First-principles data

Hf2Si2O5N2 with an amorphous structure, reaction Si-O + NH3 → Si-NH2 + H-O of one molecule with one Si-O bond, at one 1.6 Å bond picked as typical, with the attacked Si bonded to 2 O and 2 N, and the leaving O to 1 Si and 2 Hf at angles of 94° and 154° to the bond, at the transition state by r2SCAN+rVV10 (remark: a learned potential made the glass; other bonds change too; the highest of 3 saddles; a higher saddle may lie on the way) → internuclear distance r between the attacked silicon and the leaving oxygen 2.10 angstrom, d(Si–N) between the attacked atom and the N from the molecule 1.89 angstrom, N(molecule)–H(transferred) distance 2.47 angstrom, interatomic distance between the departing O and the migrating H 1.03 angstrom
a regular Si-O bond near the interface of orthorhombic HfO2(100) on amorphous SiO2, 0.6 Å into the amorphous SiO2 from interface 1, total charge 0, reaction: among the atoms of Si-O + H2O, a step that breaks Hf-O, Hf-O and O-H and forms Hf-O and O-H by RPBE (remark: one path at one site in one model; not checked against measurements) → reaction energy, ΔE 1.60 eV
aqueous conversion of [V(C2H5NO2)(OH)(H2O)4]²⁺ (octahedral, triplet, ligand bound by 1 carboxyl O, protonated at amine N) to [V(C2H5NO2)(OH)(H2O)3]²⁺ (octahedral, triplet, ligand bound by 2 carboxyl O, protonated at amine N), balanced by liquid water; ligand, in any protonation state: glycinate by r2SCAN-D4/SMD//B3LYP-D4 with no outer waters (remark: not checked against measurements) → change in standard Gibbs free energy at 25 °C 13.5 kJ/mol
adlayer of acac on the Al/Ru-terminated RuAl(110) surface, 1.01 nm² cell, acac: acetylacetonate by rev-vdW-DF2 → work function of the adsorbate-covered surface at 1.0 per nm² 4.36 eV, mean net charge per adsorbate from Bader analysis, coverage 1.0 per nm² -1.65 e, work function of the adsorbate-covered surface at 2.0 per nm² 3.53 eV, mean net charge per adsorbate from Bader analysis, coverage 2.0 per nm² -1.61 e, work function of the adsorbate-covered surface at 3.0 per nm² 3.74 eV, mean net charge per adsorbate from Bader analysis, coverage 3.0 per nm² -1.69 e